crystal  space group  method  remark  result
VLa3O6  Cmc2_1  Boltzmann equation in r²SCAN+U  without scattering by spins  ratio of the best direction's lattice thermal conductivity to the worst's at 300 K by the Boltzmann equation in r2SCAN+U 1.58; lattice thermal conductivity in its worst direction at 300 K by the Boltzmann equation in r2SCAN+U 2.13 W/(m K); mean lattice thermal conductivity in r2SCAN+U at 300 K 2.68 W/(m K)
NaV(HPO4)(PO4)  Pc  Boltzmann equation in r²SCAN+U  without scattering by spins  ratio of the best direction's lattice thermal conductivity to the worst's at 300 K by the Boltzmann equation in r2SCAN+U 2.07; lattice thermal conductivity in its worst direction at 300 K by the Boltzmann equation in r2SCAN+U 1.75 W/(m K); mean lattice thermal conductivity in r2SCAN+U at 300 K 2.63 W/(m K)
Zn2MnTa2O8  C2/c  Boltzmann equation in r²SCAN+U  without scattering by spins  ratio of the best direction's lattice thermal conductivity to the worst's at 300 K by the Boltzmann equation in r2SCAN+U 1.70; lattice thermal conductivity in its worst direction at 300 K by the Boltzmann equation in r2SCAN+U 3.14 W/(m K); mean lattice thermal conductivity in r2SCAN+U at 300 K 4.06 W/(m K)
TaVO4  I41md  Boltzmann equation in r²SCAN+U  without scattering by spins  ratio of the best direction's lattice thermal conductivity to the worst's at 300 K by the Boltzmann equation in r2SCAN+U 1.05; lattice thermal conductivity in its worst direction at 300 K by the Boltzmann equation in r2SCAN+U 10.98 W/(m K); mean lattice thermal conductivity in r2SCAN+U at 300 K 11.3 W/(m K)
VSnO4  Cmmm  Boltzmann equation in r²SCAN+U  without scattering by spins  ratio of the best direction's lattice thermal conductivity to the worst's at 300 K by the Boltzmann equation in r2SCAN+U 1.73; lattice thermal conductivity in its worst direction at 300 K by the Boltzmann equation in r2SCAN+U 16.27 W/(m K); mean lattice thermal conductivity at 300 K by the Boltzmann equation in r2SCAN+U 22.31 W/(m K)
Mn2CaO4  Pbcm  Boltzmann equation in r²SCAN+U  without scattering by spins  ratio of the best direction's lattice thermal conductivity to the worst's at 300 K by the Boltzmann equation in r2SCAN+U 1.45; lattice thermal conductivity in its worst direction at 300 K by the Boltzmann equation in r2SCAN+U 5.15 W/(m K); mean lattice thermal conductivity at 300 K by the Boltzmann equation in r2SCAN+U 5.98 W/(m K); mean lattice thermal conductivity in r2SCAN+U at 300 K in grains of 20 nm 3.23 W/(m K)
V4CaO9  P4/n  Boltzmann equation in r²SCAN+U  without scattering by spins  ratio of the best direction's lattice thermal conductivity to the worst's at 300 K by the Boltzmann equation in r2SCAN+U 2.36; lattice thermal conductivity in its worst direction at 300 K by the Boltzmann equation in r2SCAN+U 4.38 W/(m K); mean lattice thermal conductivity at 300 K by the Boltzmann equation in r2SCAN+U 8.36 W/(m K); mean lattice thermal conductivity in r2SCAN+U at 300 K in grains of 50 nm 4.5 W/(m K)
V4Ti2O9  P-3c1  Boltzmann equation in r²SCAN+U  without scattering by spins  ratio of the best direction's lattice thermal conductivity to the worst's at 300 K by the Boltzmann equation in r2SCAN+U 1.10; lattice thermal conductivity in its worst direction at 300 K by the Boltzmann equation in r2SCAN+U 14.10 W/(m K); mean lattice thermal conductivity at 300 K by the Boltzmann equation in r2SCAN+U 15.04 W/(m K); mean lattice thermal conductivity in r2SCAN+U at 300 K in grains of 50 nm 6.9 W/(m K)
BiNiO(AsO4)  P-1  Boltzmann equation in r²SCAN+U  without scattering by spins  ratio of the best direction's lattice thermal conductivity to the worst's at 300 K by the Boltzmann equation in r2SCAN+U 1.39; lattice thermal conductivity in its worst direction at 300 K by the Boltzmann equation in r2SCAN+U 4.05 W/(m K); mean lattice thermal conductivity in r2SCAN+U at 300 K 4.90 W/(m K)
MnSrO3  Pm-3m  Boltzmann equation in r²SCAN+U  without scattering by spins  ratio of the best direction's lattice thermal conductivity to the worst's at 300 K by the Boltzmann equation in r2SCAN+U 1.00; lattice thermal conductivity in its worst direction at 300 K by the Boltzmann equation in r2SCAN+U 8.24 W/(m K); mean lattice thermal conductivity in r2SCAN+U at 300 K 8.24 W/(m K)
W4Gd2O15  P2_1/c  Boltzmann equation in r²SCAN+U  without scattering by spins  ratio of the best direction's lattice thermal conductivity to the worst's at 300 K by the Boltzmann equation in r2SCAN+U 1.53; lattice thermal conductivity in its worst direction at 300 K by the Boltzmann equation in r2SCAN+U 0.78 W/(m K); mean lattice thermal conductivity at 300 K by the Boltzmann equation in r2SCAN+U 1.01 W/(m K)
V2SrO5  Pmmn  Boltzmann equation in r²SCAN+U  without scattering by spins  ratio of the best direction's lattice thermal conductivity to the worst's at 300 K by the Boltzmann equation in r2SCAN+U 2.19; lattice thermal conductivity in r2SCAN+U at 300 K in the worst direction 4.57 W/(m K); mean lattice thermal conductivity at 300 K by the Boltzmann equation in r2SCAN+U 7.23 W/(m K)
stranskiite (CuZn2As2O8)  -  Boltzmann equation in r²SCAN+U  without scattering by spins  ratio of the best direction's lattice thermal conductivity to the worst's at 300 K by the Boltzmann equation in r2SCAN+U 2.07; lattice thermal conductivity in its worst direction at 300 K by the Boltzmann equation in r2SCAN+U 3.68 W/(m K); mean lattice thermal conductivity at 300 K by the Boltzmann equation in r2SCAN+U 5.78 W/(m K); mean lattice thermal conductivity in r2SCAN+U at 300 K in grains of 50 nm 3.4 W/(m K)
CrDyO3  Pnma  Boltzmann equation in r²SCAN+U  without scattering by spins  ratio of the best direction's lattice thermal conductivity to the worst's at 300 K by the Boltzmann equation in r2SCAN+U 1.07; lattice thermal conductivity in its worst direction at 300 K by the Boltzmann equation in r2SCAN+U 9.31 W/(m K); mean lattice thermal conductivity in r2SCAN+U at 300 K 9.57 W/(m K)
Mn3Ca2O8  C2/m  Boltzmann equation in r²SCAN+U  without scattering by spins  ratio of the best direction's lattice thermal conductivity to the worst's at 300 K by the Boltzmann equation in r2SCAN+U 1.70; lattice thermal conductivity in its worst direction at 300 K by the Boltzmann equation in r2SCAN+U 12.48 W/(m K); mean lattice thermal conductivity in r2SCAN+U at 300 K 17.5 W/(m K)
ilmenite-type TiMnO3  -  Boltzmann equation in r²SCAN+U  without scattering by spins  ratio of the best direction's lattice thermal conductivity to the worst's at 300 K by the Boltzmann equation in r2SCAN+U 1.17; lattice thermal conductivity in its worst direction at 300 K by the Boltzmann equation in r2SCAN+U 7.48 W/(m K); mean lattice thermal conductivity at 300 K by the Boltzmann equation in r2SCAN+U 8.34 W/(m K)
NiCu2SiO5  C2/m  Boltzmann equation in r²SCAN+U  without scattering by spins  ratio of the best direction's lattice thermal conductivity to the worst's at 300 K by the Boltzmann equation in r2SCAN+U 2.54; lattice thermal conductivity in its worst direction at 300 K by the Boltzmann equation in r2SCAN+U 4.28 W/(m K); mean lattice thermal conductivity at 300 K by the Boltzmann equation in r2SCAN+U 6.99 W/(m K); mean lattice thermal conductivity in r2SCAN+U at 300 K in grains of 20 nm 2.36 W/(m K)
CrNaO2  P6_3/mmc  Boltzmann equation in r²SCAN+U  without scattering by spins  ratio of the best direction's lattice thermal conductivity to the worst's at 300 K by the Boltzmann equation in r2SCAN+U 2.88; lattice thermal conductivity in r2SCAN+U at 300 K in the worst direction 11.5 W/(m K); mean lattice thermal conductivity at 300 K by the Boltzmann equation in r2SCAN+U 25.88 W/(m K)
V2ScO6  Cm  Boltzmann equation in r²SCAN+U  without scattering by spins  ratio of the best direction's lattice thermal conductivity to the worst's at 300 K by the Boltzmann equation in r2SCAN+U 2.37; lattice thermal conductivity in its worst direction at 300 K by the Boltzmann equation in r2SCAN+U 1.51 W/(m K); mean lattice thermal conductivity at 300 K by the Boltzmann equation in r2SCAN+U 2.84 W/(m K); mean lattice thermal conductivity in r2SCAN+U at 300 K in grains of 20 nm 2.03 W/(m K)
columbite Nb2NiO6  -  Boltzmann equation in r²SCAN+U  without scattering by spins  ratio of the best direction's lattice thermal conductivity to the worst's at 300 K by the Boltzmann equation in r2SCAN+U 1.53; lattice thermal conductivity in its worst direction at 300 K by the Boltzmann equation in r2SCAN+U 5.59 W/(m K); mean lattice thermal conductivity in r2SCAN+U at 300 K 6.62 W/(m K)
low-temperature tetragonal NiLa2O4  -  Boltzmann equation in r²SCAN+U  without scattering by spins  ratio of the best direction's lattice thermal conductivity to the worst's at 300 K by the Boltzmann equation in r2SCAN+U 1.05; lattice thermal conductivity in its worst direction at 300 K by the Boltzmann equation in r2SCAN+U 2.76 W/(m K); mean lattice thermal conductivity in r2SCAN+U at 300 K 2.81 W/(m K)
MoGd2O6  C2/c  Boltzmann equation in r²SCAN+U  without scattering by spins  ratio of the best direction's lattice thermal conductivity to the worst's at 300 K by the Boltzmann equation in r2SCAN+U 1.41; lattice thermal conductivity in its worst direction at 300 K by the Boltzmann equation in r2SCAN+U 2.33 W/(m K); mean lattice thermal conductivity at 300 K by the Boltzmann equation in r2SCAN+U 2.70 W/(m K)
MoHf2O6  P-1  Boltzmann equation in r²SCAN+U  without scattering by spins  ratio of the best direction's lattice thermal conductivity to the worst's at 300 K by the Boltzmann equation in r2SCAN+U 1.67; lattice thermal conductivity in its worst direction at 300 K by the Boltzmann equation in r2SCAN+U 15.01 W/(m K); mean lattice thermal conductivity in r2SCAN+U at 300 K 19.37 W/(m K)
MgV2(AsO4)2F2  P1  Boltzmann equation in r²SCAN+U  without scattering by spins  ratio of the best direction's lattice thermal conductivity to the worst's at 300 K by the Boltzmann equation in r2SCAN+U 1.35; lattice thermal conductivity in its worst direction at 300 K by the Boltzmann equation in r2SCAN+U 1.66 W/(m K); mean lattice thermal conductivity in r2SCAN+U at 300 K 2.02 W/(m K)